BeNa2GeSe4 (I-4), Al atom occupying a Ge lattice site, site fraction 1/4 by PBEsol+D3(BJ) -> calculated largest gap near E_F 1.866 eV, calculated energy separation between the highest filled and lowest empty states 0.000 eV